{"compound": "Ta4GaB", "space_group": "P4/mcc, #124", "system": "(101) surface plane, 9.6 Å thick film", "method": "HSE12", "theoretical band gap Eg [eV]": 0.00}